Calculated properties

Calculations on the (11-20) surface of CaIrGaAl [R3m] (8.5 Å film) with BEEF-vdW yield a density of states N(E) averaged over approximately EF ± 0.2 eV of 0.731 states/eV per atom.

With DFT (r2SCAN), we obtain for Sb substituting for P (next to 3 Mo and 3 W) in TaW2MoP4 [P3m1] (1 in 16) an energy of substitution of 2.97 eV.

With DFT (LDA), we obtain for a neutral missing niobium atom (6-fold site) in a sheet of Nb2CSSe (35-site supercell) a density of states N(E) averaged over approximately EF ± 0.4 eV of 0.322 states/eV per atom.

Calculations on a sheet of AlB3N2P2 [Cm] (2 layers) with rSCAN (remark: doubtful) yield an E_vac − E_VBM of 5.55 eV.

With r2SCAN+D3(BJ), we obtain for a substitutional indium impurity at the hafnium site in HfSnPt2Se8 [#10] (substituted fraction x = 1/4) a unit cell dimension a of 6.439 Å, a length of lattice vector b of 3.782 Å, a cell length c of 11.48 Å, an avg. dopant–NN distance (6 neighbors) of 2.750 Å and a volume change per atom of -1.748 %.

With MGGAC, we obtain for a (100)-oriented Ir3Zn surface [#44] (film thickness 4.1 Å) a density of states N(E) averaged over approximately EF ± 0.2 eV of 1.155 states/eV per atom.

Calculations on a (110)-oriented W5As4 surface [#87] (film thickness 6.8 Å) with rev-vdW-DF2 (remark: doubtful: it includes the strain energy of another functional's geometry) yield a surface energy γ of 1.31 J/m2.

Calculations on Fe2Rh8Zn2Sn3Pb [#139] with BEEF-vdW (remark: doubtful: it includes the strain energy of another functional's geometry) yield an energy relative to the composition-weighted average of FeRh4ZnPb2 and FeRh4ZnSn2 in their P4/mmm forms of 3.112 meV atom⁻¹.

With hybrid DFT (HSE06), we obtain for Sn substituting for Tl in NaMoTl2F6 [Fm-3m] (1 in 8) (remark: doubtful: the moment doesn't fit the electron count, so bands are partly filled on this k-mesh) a calculated largest energy gap near the Fermi level of 2.543 eV, a calculated energy of the lowest unoccupied state relative to the highest occupied state of 0.000 eV, a net spin magnetisation per cell of 11.75 Bohr magnetons and a max. atomic spin moment ms of 1.971 Bohr magnetons.

With DFT-PBEsol, we obtain for a neutral Cu interstitial in Zn7S4Te3 [R3m] (42-atom cell) (remark: doubtful) a net spin magnetisation per cell of 0.434 Bohr magnetons and a max. atomic spin moment ms of 0.064 Bohr magnetons.

Calculations on Be2Zn3Se5 [#160] with hybrid DFT (HSE06) yield a unit cell dimension a of 3.875 Å, a cell length c of 47.76 Å, a density of 4.886 g/cm^3, an average nearest-neighbor distance of 2.332 Å and a separation of the closest pair of atoms of 2.215 Å.

With MGGAC, we obtain for Ga2AlAsTe3 [Cm] (remark: doubtful) a reciprocal of the direction-averaged inverse hole effective mass of 0.474 m_0.

Calculations on TaTiCu3Ga [Amm2] with hybrid DFT (HSE06) yield a density of states N(E) averaged over approximately EF ± 0.4 eV of 0.650 states/eV per atom and an energy relative to the composition-weighted average of Ti2Cu3Ga and Ta2Cu3Ga in their Cmmm forms of 58.05 meV atom⁻¹.

With DFT-PBEsol, we obtain for a (100)-oriented RhPdAs surface [#129] (film thickness 7.7 Å) a density of states N(E) averaged over approximately EF ± 0.2 eV of 0.534 states/eV per atom.

Calculations on Zr3GeO [Cmcm] with SevenNet-0 (machine-learned potential) yield a volume of 16.9 Å^3/atom.

Calculations on a neutral missing ruthenium atom (site 1 of 2) in Ru2Ni3CuAl6 [#99] (48-atom simulation cell, with respect to the elemental phases) with PET-OMat-S (machine-learned potential) yield a formation energy E_f of 1.35 eV.

With DFT-PBEsol, we obtain for a neutral missing selenium atom (site 1 of 2) in Cu2ZnSiSSe3 [#1] (40-site supercell) a calculated largest energy gap near the Fermi level of 0.360 eV and a calculated energy of the lowest unoccupied state relative to the highest occupied state of 0.346 eV.

Calculations on a (100)-oriented RuSn2 surface [#140] (film thickness 15.9 Å) with hybrid DFT (HSE06) yield a calculated band gap of 0.00 eV.

Calculations on the (001) surface of V2TiO5 [Cmcm] (14.6 Å film) with hybrid DFT (HSE06) yield a calculated band gap of 1.89 eV.

Calculations on a neutral missing arsenic atom in TeAsI [#12] (36-site supercell) with r2SCAN+D3(BJ) yield an average nearest-neighbor outward relaxation at the defect site of -0.121 Å and a maximum displacement of a host atom from its unrelaxed position of 0.708 Å.

With GFN1-xTB (tight binding), we obtain for WZ AlAs an elastic stiffness c44 of 22.10 GPa, a Poisson's ratio (Hill) of 0.320, a speed of sound (longitudinal, polycrystalline) of 5.165 km s⁻¹, a polycrystalline transverse sound velocity of 2.656 km s⁻¹ and an elastic Debye temperature θD of 317.6 K. In the lab, AlAs (F-43m) shows a Poisson's ratio of 0.27 and a longitudinal speed of sound of 5.7 km/s (approximate, derived from GaAs/AlAs superlattice line frequencies with elastic model, along growth axis, Raman folded acoustic phonons). In the lab, AlAs (sphalerite, F-43m) shows a Debye temperature of 417 K.

Calculations on MgAg2GeS4 [#31] with DFT (r2SCAN) yield a calculated largest energy gap near the Fermi level of 1.531 eV and a calculated energy of the lowest unoccupied state relative to the highest occupied state of 1.531 eV.

Calculations on a nanosheet of HfSeTe [#11] (2 monolayers) with r2SCAN+D3(BJ) yield a calculated direct band gap of 0.352 eV.

With SCAN+rVV10, we obtain for ZrIBr2 [#63] a ΔEf of -1.63 eV/atom.